Calculated properties

- As3CeIrNi4 [#36]: DFT-PBE energy of formation -0.51 eV/atom
- B2PdPt2 [#194]: DFT (r2SCAN) density 13.97 g/cm³, cohesive energy 5.78 eV/atom, states at Fermi level 0.21 per eV per atom
- CsMnTe2 [#119]: DFT (r2SCAN) energy of formation -0.77 eV/atom
- Cu(OH)F [Pc]: constrained RPA (on PBEsol's bands without spin) repulsion U in the frontier d bands by constrained RPA 1.8 eV, ratio U/W of the frontier d bands by constrained RPA 1.19, ratio of the cost of moving an electron between two ions to its orbitals' spread by hopping 1.39
- As2Cl4Te6 [#5]: hybrid DFT (HSE06) computed band gap 1.58 eV
- SmBS3 [Pna21]: DFT-PBE (remark: 4f moments left out) net moment 0.00 μB/atom
- As2F10Mn3Sr5 [#8]: r²SCAN+U energy of formation -3.23 eV/atom
- B2KOs2 [#139]: DFT (r2SCAN) density 7.90 g/cm³, energy above competing phases 210 meV/atom, cohesive energy 5.89 eV/atom, states at Fermi level 0.47 per eV per atom
- ditellurium chloride [#12]: a learned potential, harmonic, on a structure that the potential relaxed and DFT didn't lowest optical phonon at Γ (negative if imaginary) by a learned potential 37 cm⁻¹, highest phonon at Γ without the LO shift by a learned potential 197 cm⁻¹, lowest phonon among the waves that double the cell (negative if imaginary) by a learned potential 9 cm⁻¹, most imaginary phonon (negative, or 0 if there is none) by a learned potential 0 cm⁻¹, top of the phonon spectrum by a learned potential 213 cm⁻¹, mean phonon frequency by a learned potential 106 cm⁻¹
- BiB2O3F3 [P1]: DFT (r2SCAN) energy of formation -2.53 eV/atom
- Mg2MoN3 [#63]: DFT (r2SCAN) volume 11.7 Å³/atom
- Cs2CrO3 [C2/c], transition: Curie: r²SCAN+U fit to orders, mean field mean-field Curie temperature by the fit to orders 123 K
- Au2BiInY2 [#122]: DFT-PBE density 9.35 g/cm³, energy above competing phases 4 meV/atom, cohesive energy 4.00 eV/atom, states at Fermi level 0.054 per eV per atom
- titanium dioxide(B): DFT (r2SCAN) net moment 0.00 μB/atom
- Na2LiLuI6 [C2]: hybrid DFT (HSE06) computed band gap 4.73 eV
- CaGeMg [#62]: DFT (r2SCAN) volume 23.1 Å³/atom
- AgF10LiTe2 [#5]: r²SCAN+D4 density 4.42 g/cm³, energy above competing phases 20 meV/atom
- BrCl2LaY [#12]: DFT (r2SCAN) energy of formation -2.05 eV/atom
- Ge2I2Te [#166]: r²SCAN+rVV10 density 5.51 g/cm³, energy above competing phases 34 meV/atom, cohesive energy 2.88 eV/atom
- (C3H6O)(Br2) [#15]: r²SCAN+D4 computed band gap 2.62 eV
- GeS2Sn [#6]: optB86b-vdW computed least direct gap 1.05 eV
- Bi2Te3-type indium(III) telluride: r²SCAN+rVV10 density 6.57 g/cm³, energy above competing phases 43 meV/atom, cohesive energy 2.93 eV/atom, states at Fermi level 0.22 per eV per atom; vs measured: In2Te3 (F-43m): cohesive energy = 2.72 eV per atom (heats of formation); In2Te3 (β, sphalerite, F-43m): density = 5.73 g/cm³
- F5Fe2HgO [#119]: r²SCAN+U net moment 0.00 μB/atom
- KVF3 [P63/m]: DFT-PBE net moment 0.00 μB/atom